Computed values

compound & space group & case & method & remark & activation energy for net-transport (non-tracer) diffusion of W along the c axis at 300 °C [eV] & base-10 logarithm of the net-transport diffusion coefficient of tungsten along [001], as distinct from its tracer value, in cm²/s at 100 °C & base-10 logarithm of the net-transport diffusion coefficient of tungsten along [001], as distinct from its tracer value, in cm²/s at 300 °C & base-10 logarithm of the net-transport diffusion coefficient of tungsten along [001], as distinct from its tracer value, in cm²/s at 400 °C & Arrhenius pre-exponential term for net W transport diffusivity along [001], not tracer diffusivity [cm²/s] & activation volume ΔV* of the net-transport diffusion coefficient of W along c (not the tracer coefficient) [atomic volumes] \\
\hline
Al$_{5}$W & P6$_{3}$22 & 0.2 at.% W-rich & r²SCAN + transition-state theory with r²SCAN vibrations & this method missed its lab check on diffusion in compounds; a lower path may exist & 3.24 & -47.3 & -32.0 & -27.8 & 0.0003 & 0.78 \\